Simulation summary

At the transition-state theory on ωB97M-V//r2SCAN+rVV10 (no better than guessing on published processes) level, the initial uptake of HfCl4 after the inhibitor butylphosphonic acid (100 Pa; a full layer wherever it stays) on amorphous MoO3 surface (4.1 OH nm⁻²) representing the native oxide on Mo relative to the amorphous SiO2 surface (4.1 OH nm⁻²) (P_prec = 10 Pa) (remark: r2SCAN+rVV10 missed its lab check on sticking probabilities; first steps on ideal surfaces, not a film's selectivity; one patch of a glass that a learned potential made; the slab has a lower form; this approach missed its lab check on selectivity; uptake on SiO2 may be too high; uptake on oxidised Mo is rough) shows a decades of uptake selectivity, oxidised Mo over SiO2, at 150 °C of 0.0, a decades of uptake selectivity, oxidised Mo over SiO2, at 250 °C of 0.0 and a decades of uptake selectivity, oxidised Mo over SiO2, at 350 °C of 0.0.